We ran rev-vdW-DF2//PBE0-D3(BJ) on the gas-phase reaction BHI2 → BI2 + H (remark: not checked against measurements) and found that its ΔH_298K of reaction is 413.3 kJ mol⁻¹.

We ran optB88-vdW//rev-vdW-DF2 on the elementary step *H2O → *OH + *H on tetragonal-phase MoSi2(110) with mixed Mo/Si termination (remark: the same calculation in rev-vdW-DF2 missed its lab check) and found that its energy barrier for the surface reaction from the adsorbed initial state is 0.99 eV and its transition-state energy relative to the gas-phase reactant is 0.27 eV.

We ran PBEsol ΔSCF on r²SCAN+rVV10 geometries on a surface O atom (bonded to H, and to F of the adsorbate; donating an H bond to O; 1.6 Å above the adsorbate-free surface's top heavy atom) beside reacted F2 (split into FHO (with OH from the slab, with no bond to the surface) and F (on Si)) on hydroxylated α-quartz SiO2(0001) (9.7 geminal OH/nm²) (coverage 0.70 per nm²) (remark: its lab check passed, but had no case like this; other products may be lower; less sure, as electrons probably drifted into a level that the hole pulls down) and found that its O 1s binding energy (referenced to the vacuum level of the adsorbate-free surface, calibrated to one measured line) is 540.11 eV and its EB(O 1s) − EB(substrate O 1s) is 2.13 eV.

When gaseous Mo(CO)2⁺ (sextet, cation of: dicarbonylmolybdenum) is calculated with B2GP-PLYP-D3(BJ)//ωB97X-D3(BJ), the E_elec(S = 3/2) − E_elec(S = 5/2) is 0.13 eV.

We ran transition-state theory with Eckart tunneling on PW6B95-D3(BJ)//ωB97X-D3(BJ) on the reaction of ZrF4 with CH3OH to form Zr(CH3O)F3 and HF in the gas phase (remark: the same calculation in ωB97M-V missed its lab check on rates; overstated, as the saddle lies below the reactants) and found that its log₁₀[k∞(100 °C)/(cm³ molec⁻¹ s⁻¹)] is -14.0, its log₁₀[k∞(200 °C)/(cm³ molec⁻¹ s⁻¹)] is -14.0, its log₁₀[k∞(300 °C)/(cm³ molec⁻¹ s⁻¹)] is -13.9 and its log₁₀[k∞(400 °C)/(cm³ molec⁻¹ s⁻¹)] is -13.9.

We ran r²SCAN-D4//PBE0-D3(BJ) on the gas-phase reaction Al(CH3CH2CH2CH2)(CH3)2 → Al(CH3CH2CH2CH2)(CH3) + CH3 (remark: not checked against measurements) and found that its ΔH_298K of reaction is 320.4 kJ mol⁻¹.

When H_O (one H on an O site) in amorphous In-Ga-Zn oxide with In:Ga:Zn = 2:1:1 (mean over sites) is calculated with DD-PBE0 + transition-state theory with r²SCAN prefactors (remark: a learned potential made the glass; not checked against measurements), the log10(k/s⁻¹) of the lowest-barrier metal-to-metal H hop at 100 °C, q = +1 is -10.1, the log10(k/s⁻¹) of the lowest-barrier metal-to-metal H hop at 250 °C, q = +1 is -3.4 and the log10(k/s⁻¹) of the lowest-barrier metal-to-metal H hop at 400 °C, q = +1 is 0.3.

When cubic ruthenium aluminide (Pm-3m) is calculated with PBEsol on rescaled r²SCAN geometries (remark: not checked against measurements), the area-normalized bulk ballistic conductance G_bal/A along [010] at 300 K is 1.28 ×10¹⁵ S/m².

In the lab, Ru (hexagonal close packed, P63/mmc) shows a work function of 4.71 eV. We ran LDA on rescaled PBEsol geometries on a (3-1-20)-oriented surface of hexagonal ruthenium metal (P63/mmc) (unreconstructed, terrace ending in a close pair of planes, vicinal to (10-10), lowest-energy edge termination in PBEsol, whose least coordinated atom is Ru with 7 neighbours) (remark: not checked against measurements) and found that its work function Φ is 4.8 eV.

We ran RPBE-D3//r²SCAN+rVV10 on SiH3(NMe2) adsorbed on Ge(100)-(2×1), with one OH and one H on each dimer, and every OH on the same side of the row (coverage 0.78 per nm², intact) (remark: not checked against measurements; at best metastable, as a reacted form is lower in r2SCAN+rVV10) and found that its adsorption energy (negative if bound) is -0.52 eV.

When cyclo[CH(SiCl2)CHCHCHCH](ads) → cyclo[CH(SiCl)CHCHCHCH](ads) + Cl(ads) on the mixed Ru/Si-terminated (110) surface of CsCl-structured RuSi is calculated with r²SCAN+rVV10//rev-vdW-DF2 (remark: not checked against measurements), the reaction energy with each species adsorbed separately is 0.37 eV.

When the unimolecular gas-phase decomposition of La(OH)3 to La(OH)2 + OH is calculated with r²SCAN-D4//ωB97X-D3(BJ) (remark: not checked against measurements), the bond cleavage energy at 0 K is 5.02 eV.

When the polar Pca2₁ phase of Hf0.5Zr0.5O2 with 6.25 cat.% Lu and compensating vacancies on 1.56% of O sites (stress-free, one quasi-random Hf15Zr15Lu2O63 cell) is calculated with hybrid DFT (HSE06) (remark: not checked against measurements), the mean electronic dielectric constant is 4.48.

We ran CCSD(T)//PBE0-D3(BJ) on the gas-phase reaction Al(CH2CHCH2)(N(CH3)2)2 → Al(N(CH3)2) + CH3N(CH3)CH2CHCH2 (remark: not checked against measurements) and found that its ΔH_298K of reaction is 209.5 kJ mol⁻¹.

We ran scalar-relativistic r²SCAN on a neutral N atom interacting with a neutral Ga atom in vacuum (lowest electronic state found, the interaction energy over the bare nuclei's repulsion) (remark: not checked against measurements) and found that its screening function at an interatomic distance of 1.5 Å is -0.000241 and its screening function at an interatomic distance of 1.6 Å is -0.000803.

When interstitial H adjacent to interstitial H in w-aluminum nitride (charge -1, spin 1/2, about C3v symmetry, nucleus: Al with 4 N at 1.88 to 1.89 Å, 3.83 Å from the atom with the most spin, mean of 3 alike) is calculated with PBEsol on HSE06 geometries (remark: this charge is never the stable one; the isotropic part lacks core polarization), the a_iso(²⁷Al) is 4.26 MHz and the axial hyperfine coupling constant b of ²⁷Al with A∥ = a + 2b is 0.57 MHz.